Calculated properties

Within r2SCAN, InO4Os (space group #14) is found to have a mass density of 8.538 g cm⁻³, an average nearest-neighbor distance of 1.982 Å, a cell length a of 5.742 Å, a lattice parameter b of 4.732 Å, a unit-cell edge length c of 5.635 Å and a cell angle beta (conventional cell) of 110.3 °.